Simulation summary

Ca2SiGeO6 [Fm-3m], with the lattice vectors of Sr2SiGeO6 by DFT (LDA) (remark: doubtful) => average high-frequency dielectric constant 4.205, isotropically averaged refractive index n(λ → ∞) 2.051
niobium monosulfide [P-6m2] by DFT-PBEsol => elastic stiffness constant C13 139.1 GPa, elastic stiffness constant C33 396.6 GPa, elastic stiffness constant C44 129.1 GPa, VRH Poisson's ratio 0.270, longitudinal sound speed in the polycrystalline material 7.076 km s⁻¹, transverse sound velocity vt of the polycrystalline aggregate 3.974 km s⁻¹
GaB2P3 [P3m1] by WC => bulk modulus K 122 GPa
Ir2Hf [Cmmm] by DFT-PBEsol => ΘD (elastic) 344.0 K